Calculated properties

Crystal; Case; Theory; Remark; net Cu gain per ALD cycle at a substrate temperature of 300 °C [atoms/nm²]; net Cu gain per ALD cycle at a substrate temperature of 400 °C [atoms/nm²]
three-step thermal ALD of Cu on the Cu(111) surface with sequential [CuI]3, HI and H2 exposures; doses: 10 Pa for 2 s then 100 Pa for 10 s then 100 Pa for 10 s, with 5 s purges; a mean-field microkinetic model on RPBE//rev-vdW-DF2 (worse than guessing on published processes); "this model missed its lab check; growth may be false or begin too cold, as the functionals may put it too far downhill; etching"; -4.3; -250